First-principles data

one H2 molecule on free-standing monolayer h-BN with a ten-atom hole (two fused rings) whose 8 rim atoms each carry one H, the relaxed defect's two sides differ, and one is called the upper
functional: r2SCAN+rVV10
remark: r2SCAN+rVV10 missed its lab check on the few such cases measured
permeation transition-state energy relative to the gas phase: 0.056 eV
adsorption energy (in its physisorption well on the upper side, negative if bound): -0.057 eV
barrier to pass through the sheet from its physisorption well on the upper side: 0.112 eV

bare W(110) surface relative to amorphous SiO2 with 4.1 OH nm⁻², initial uptake of (ethylcyclopentadienyl)(pyrrolyl)ruthenium with no inhibitor, under 10 Pa of precursor
functional: transition-state theory on optB88-vdW//r2SCAN+rVV10 (no better than guessing on published processes)
remark: r2SCAN+rVV10 missed its lab check on sticking probabilities; first steps on ideal surfaces, not a film's selectivity; one patch of a glass that a learned potential made; the limits are for a further step that takes 1 s or no time; the slab has a lower form; this approach missed its lab check on selectivity; uptake on SiO2 is rough; uptake on W(110) may be too high
lower bound on log10 of the ratio of uptake rates, W(110) to SiO2, at 250 °C: 0.0
upper bound for the uptake rate on W(110) relative to that on SiO2, as log10, at 250 °C: 2.4

amorphous HfO2 surface bearing 6.7 OH groups per nm², reaction [C6H5N]H* + Hf(NMe2)4 → [C6H5N]Hf(NMe2)3* + HNMe2 (Hf(NMe2)4 = tetrakis(dimethylamido)hafnium) at a full inhibitor layer of aniline (bound by aniline + OH* → C6H6N* + H2O; 4.2 per nm²), simulation cell cross-section 1.19 nm²
functional: rev-vdW-DF2//r2SCAN+rVV10
remark: not checked against measurements; one patch of a glass that a learned potential made
energy of the separated products relative to the separated reactants: 1.21 eV

Al adatom on free-standing 1H-WSe2 monolayer with a W monovacancy, as adsorbed, incident from above
functional: r2SCAN+rVV10
remark: this method missed its lab check
z coordinate relative to the sheet's mid-plane: 0.00 Å

isolated neutral Cl–Ru atom pair, most stable electronic state found, E = 0 for the dissociated atoms
functional: scalar-relativistic ωB97M-V
remark: not checked against measurements
pair interaction energy at an interatomic distance of 0.25 Å: 8046.1 eV
pair interaction energy at an interatomic distance of 0.3 Å: 5323.2 eV
pair interaction energy at an interatomic distance of 0.35 Å: 3704.7 eV
pair interaction energy at an interatomic distance of 0.4 Å: 2584.8 eV
pair interaction energy at an interatomic distance of 0.45 Å: 1845.7 eV
pair interaction energy at an interatomic distance of 0.5 Å: 1356.2 eV

LuSi in Cmcm
functional: r2SCAN meta-GGA
remark: not checked against measurements
ρλ along the a axis at constant λ: 46.6 ×10⁻¹⁶ Ω m²
ρ₀λ product along b (constant mean free path approximation): 31.3 ×10⁻¹⁶ Ω m²
product of bulk resistivity and electron mean free path for current along c, with constant mean free path: 7.46 ×10⁻¹⁶ Ω m²
orientation-averaged ρ₀λ figure of merit in the constant-mean-free-path approximation: 16.0 ×10⁻¹⁶ Ω m²

4-atom Rh nucleus on F-covered α-Al2O3(0001) with an areal density of 15.3 bridging F atoms per nm², adsorbed without reacting with the surface
functional: rev-vdW-DF2
remark: the same calculation in r2SCAN+rVV10 missed its lab check
energy of the heaped or upright form less the flat-lying form: 0.02 eV

amorphous SiO2 surface bearing 4.1 OH groups per nm², full inhibitor layer of pyrrole (bound by pyrrole + OH* → C4H4N* + H2O), grafting density 2.8 molecules/nm², 1.45 nm² simulation cell
functional: rev-vdW-DF2//r2SCAN+rVV10
remark: r2SCAN+rVV10 missed its lab check on layers' densities and losses; one patch of a glass that a learned potential made; the full layer is unfavourable at 200 °C and 100 Pa; the slab has a lower form; this layer may not form
reaction energy per molecule, averaged over the layer: 0.51 eV
reaction energy for re-adsorption of the most weakly bound molecule: 0.73 eV

Si (silicon), B_Si–In_Si pair, M_tot = 1 μ_B at q = -1, M_tot = 0 μ_B at q = -2
functional: HISS
remark: the pair isn't bound at some charges; from an extrapolated curve; such barriers missed their lab check, and real ones can be far lower
ΔE_b for hole capture, q = -2 (classical, from potential energy curves along the configuration coordinate): 0.94 eV

isolated neutral Sc–Os atom pair, most stable electronic state found, E = 0 for the dissociated atoms
functional: scalar-relativistic r2SCAN
remark: not checked against measurements; lacks spin-orbit coupling, which matters here
pair interaction energy at an interatomic distance of 1.6 Å: 0.139 eV
pair interaction energy at an interatomic distance of 1.8 Å: -3.272 eV
pair interaction energy at an interatomic distance of 2 Å: -4.430 eV

unimolecular decomposition of ClO2(g) to ClO(g) and O(g)
functional: ωB97M-V//ωB97X-D3(BJ)
remark: not checked against measurements
D_0: 2.42 eV

the reaction SiH2CH3* → CH3* + SiH2* on Ni-terminated δ-Ni2Si(100) (axes b < a < c)
functional: rev-vdW-DF2
C-Si bond length in the transition state (breaking bond): 2.79 Å
ν_imag of the transition state (magnitude, slab frozen): 124 cm⁻¹
transition-state net Bader charge of the adsorbate: 0.13 e
zero-point energy correction to the forward activation energy: -0.05 eV

Y5Ge4 in Cmce, r2SCAN structure, axes b < c < a
functional: r2SCAN meta-GGA
ρλ along the a axis at constant λ: 326 ×10⁻¹⁶ Ω m²
ρ₀λ product along b (constant mean free path approximation): 25.6 ×10⁻¹⁶ Ω m²
product of bulk resistivity and electron mean free path for current along c, with constant mean free path: 23.9 ×10⁻¹⁶ Ω m²
product of bulk resistivity and electron mean free path ρ_0λ (constant λ, conductivity averaged over directions): 35.8 ×10⁻¹⁶ Ω m²

an interstitial O2 molecule in amorphous In-Ga-Zn oxide (In:Ga:Zn = 3:1:2), at a site beside a void where it rests at charge 0 as a triplet O2 molecule, with O bonded to In at 2.59 Å, and O bonded to no metal, Fermi level at the conduction band minimum, against O2 gas
functional: HISS
remark: a learned potential made the glass; not checked against measurements, and a related check on crystals missed; without dispersion; one site in one model
defect formation energy E^f[X^q] for q = 0: 1.11 eV
defect formation energy E^f[X^q] for q = -1: 0.20 eV
defect formation energy E^f[X^q] for q = -2: -0.24 eV

AlN (aluminum nitride), Mn_i center
functional: DD-RSH-CAM
remark: a lower state may be missing; this method missed its lab check on levels
emission FWHM at 300 K for hole capture in charge state +1: 0.64 eV

gaseous Ir(SiH3)(CO)3, name: tricarbonyl(silyl)iridium
functional: ωB97M-V//ωB97X-D3(BJ)
E(cation//cation) − E(cation//neutral): -0.43 eV
energy of the optimised anion relative to the vertically formed anion: -0.31 eV

gas-phase dissociation SiMe2(SiMe3) → SiMe(SiMe3) + CH3
functional: r2SCAN-D4//ωB97X-D3(BJ)
remark: not checked against measurements
D_0: 3.04 eV

O vacancy in an Mo(110)/amorphous SiO2/Mo(110) stack with 1.8 more O per nm², in a-SiO2, 3.6 Å from the outermost atomic plane of the electrode at interface 1, coordinated by 2 Si, 8.9×10¹³ cm⁻²
functional: LAK
remark: one site in one model; includes a wider rearrangement of the stack; not checked against measurements
E^f at E_F of the metal electrode, vs. O2 molecules: 5.82 eV
gettering energy of this site's O into interior interstitial sites of the electrode (negative = favorable): 4.80 eV
reaction energy for moving this site's oxygen atom to the nearer interface (negative = exothermic): 1.75 eV

neutral complex [FeF3(H2O)3] in water, octahedral structure, 2S + 1 = 6
functional: ωB97M-V/SMD//B3LYP-D4 with 12 explicit outer waters
total IAO charge on the outer water molecules: 0.23 e

reaction B2* → 2 B* on Al-terminated γ-TiAl(110)
functional: r2SCAN+rVV10//rev-vdW-DF2
remark: the same calculation in rev-vdW-DF2 missed its lab check; the saddle has no imaginary mode on a rigid slab; the barrier may be too low, as DFT didn't follow the whole path; the slab's lower magnetic state isn't used
forward activation barrier from the adsorbed reactant: 1.60 eV

cleavage of nitrogen from surface-bound CH2N, with CH2 and N both staying adsorbed, on Al3Ti(110) terminated by aluminum
functional: RPBE//rev-vdW-DF2
remark: not checked against measurements
reaction energy with each species adsorbed separately: -0.16 eV

CoCp(CO)2 adsorbed on Co/Si-terminated CoSi2(110)
functional: detailed balance with unit sticking on rev-vdW-DF2
remark: this method missed its lab check on binding energies
log10 k_des (s⁻¹) at 200 °C: -0.7
log10 k_des (s⁻¹) at 300 °C: 2.6
log10 k_des (s⁻¹) at 400 °C: 4.8

reaction Ru(C6H6)(tmm)(g) + 4 NH3(g) → Ru(s) + C6H6(g) + 4 HCN(g) + 7 H2(g), tmm: trimethylenemethane
functional: optB88-vdW//rev-vdW-DF2
remark: this method missed its lab check, putting depositions too far uphill
ΔE_elec of reaction: 6.46 eV
ΔG_rxn (200 °C, each gas at 1 bar): 0.40 eV
ΔG_rxn (300 °C, each gas at 1 bar): -0.53 eV
ΔG_rxn (400 °C, each gas at 1 bar): -1.48 eV

tetragonal (P42/nmc) phase of HfO2 doped with Sm on 18.8% of cation sites, with 4.69% of the O sites vacant for charge compensation, cell and ions relaxed to zero stress, single Hf26Sm6O61 SQS cell
functional: GGA-PBEsol
remark: the same calculation in r2SCAN+rVV10 missed its lab check; the polar phase is strongly distorted; the tetragonal cell is distorted, and is tetragonal only on average; nearer to cubic than to tetragonal
energy referenced to the polar Pca21 structure: -63.8 meV per formula unit

gas-phase dissociative electron attachment e⁻ + Ga(MeCp)Me → GaMe + MeCp⁻
functional: PBE0-D3(BJ)//ωB97X-D3(BJ)
remark: not checked against measurements
0 K thermochemical threshold energy: -0.32 eV

polar o-ZrO2 with 6.25% of the cations replaced by Er and 1.56% of the O sites left vacant as compensation, ε_biax = -2%, (001) film, one Zr30Er2O63 SQS, monodomain, axes: 1 long, 3 along P (P = 0 in fluorite)
functional: r2SCAN+rVV10
remark: not checked against measurements; functionals disagree widely
piezoelectric tensor component e33: -0.92 C m⁻²

interstitial O near the a-SiO2/a-InGaZnO4 interface, d = 1.1 Å from interface 2 into a-InGaZnO4, bonding: 3 In (q = +2), 1 Ga + 2 Zn (q = -2)
functional: r2SCAN meta-GGA
remark: one site in one model; shallow levels aren't counted; the defect moves or rebonds away from this site
stable charge state at the a-InGaZnO4 VBM: 1 e
q(E_F = E_CBM), a-InGaZnO4: -2 e

reaction MoCp(CO)2(NO)(g) + 11 N2O(g) → Mo(s) + 7 CO2(g) + 5/2 H2(g) + 23/2 N2(g)
functional: optB88-vdW//rev-vdW-DF2
remark: this method missed its lab check, putting depositions too far uphill
ΔE_elec of reaction: -27.76 eV
ΔG_rxn (200 °C, each gas at 1 bar): -34.57 eV
ΔG_rxn (300 °C, each gas at 1 bar): -35.80 eV
ΔG_rxn (400 °C, each gas at 1 bar): -37.05 eV

aqueous-phase reaction of OH⁻ with the hydrogen-terminated Si10 cage that cleaves the Si(OH)-Si bond at a corner representing the (111) surface, 3 extra explicit H2O, [etchant] = 1 M, direct route, no adduct
functional: LC-ωPBE-D3(BJ)/SMD//B3LYP-D4
remark: this method missed its lab check; a lower path may exist
overall free-energy barrier ΔG‡ (25 °C, largest climb from the reactants or any earlier minimum): 87.8 kJ/mol
lg(k/s⁻¹) per bond from Eyring theory at 25 °C and c(etchant) = 1 mol/L: -2.6

gas-phase reaction GeH3Cl → GeH2 + HCl
functional: ωB97M(2)//PBE0-D3(BJ)
remark: not checked against measurements
one-step activation enthalpy at 298 K: 235.2 kJ/mol

gas-phase dissociation Hf(EtCp)(NMe2)3 → Hf(EtCp)(NMe2)2 + NMe2
functional: r2SCAN-D4//ωB97X-D3(BJ)
remark: not checked against measurements
D_0: 3.62 eV

the intermediate in the aqueous cleavage of the Si-Si bond of Si(SiH3)2(OH)-SiH3 (a cluster model of silicon) by HF2⁻, 6 further explicit waters, etchant at 1 mol/L, associative path; at this point: adduct
functional: ωB97M-V/SMD//B3LYP-D4
Wiberg bond index of the Si–Si bond to the leaving group: 0.82
IAO net charge q(Si) of the central atom: 0.71 e
intrinsic atomic orbital (IAO) charge of the departing silicon: 0.17 e
WBI of the newly formed Si–F bond: 0.30